When Ir1 Ni1 Rh2 (I4/mmm) is calculated with r²SCAN, the color coordinate L* is 91, the a* is -1, the CIELAB b* is 2 and the C* (CIELAB color) is 2.
When ordered K₀.₅Li₀.₅Se (I-42d) is calculated with r²SCAN+rVV10, the color coordinate L* is 52, the a* is 47, the CIELAB b* is 23 and the C* (CIELAB color) is 53.
When Ir9 La2 Sr1 (R-3m) is calculated with r²SCAN, the color coordinate L* is 83, the a* is 2, the CIELAB b* is 2 and the C* (CIELAB color) is 3.
When rhombohedral Gd₂Co₇ is calculated with r²SCAN, the color coordinate L* is 81, the a* is 0.00, the CIELAB b* is -1 and the C* (CIELAB color) is 1.
We ran r²SCAN on Ca2 Cu1 Ge4 Pd3 (P-4m2) and found that its color coordinate L* is 85, its a* is -2, its CIELAB b* is 18 and its C* (CIELAB color) is 18.
When ordered Hf₀.₅Ti₁.₅N (C2/m) is calculated with r²SCAN, the color coordinate L* is 76, the a* is -1, the CIELAB b* is 1 and the C* (CIELAB color) is 1.
We ran r²SCAN on γ-ZrH (P42/mmc) and found that its color coordinate L* is 74, its a* is 2, its CIELAB b* is 0.00 and its C* (CIELAB color) is 2.
We ran r²SCAN on Al2 B1 Pd8 (C2/m) and found that its color coordinate L* is 81, its a* is -1, its CIELAB b* is 3 and its C* (CIELAB color) is 3.
When B1 Be3 Co4 (P4/mmm) is calculated with r²SCAN, the color coordinate L* is 77, the a* is -1, the CIELAB b* is 2 and the C* (CIELAB color) is 2.
We ran r²SCAN on Al1 Mg6 Y1 (Amm2) and found that its color coordinate L* is 88, its a* is 1, its CIELAB b* is 4 and its C* (CIELAB color) is 4.
When B2 Ru3 U1 (P6/mmm) is calculated with r²SCAN, the color coordinate L* is 79, the a* is 0.00, the CIELAB b* is 0.00 and the C* (CIELAB color) is 1.
When C18 Ca1 (P-62m) is calculated with r²SCAN+rVV10, the color coordinate L* is 55, the a* is 14, the CIELAB b* is 19 and the C* (CIELAB color) is 23.